| Formula | System | Method | Remark | Vibrational frequency in the harmonic approximation [cm^-1] |
|---|---|---|---|---|
| low-cristobalite SiO2(101) (single-silanol coverage: 4.9 nm⁻²) | band of the Si-O stretch of OH bonded to Al and Si (one mode per cell) at the reacting site after the step O-SiMe3* + Al2Me6 → O-Al2Me5* + SiMe4 (earlier: SiMe3(NMe2) binds at O-H and loses NMe2 as HNMe2), slab model with a cell area of 1.6 nm² | DFT-PBEsol | such values missed their lab check in r2SCAN+rVV10; the product may have lower forms | 801 |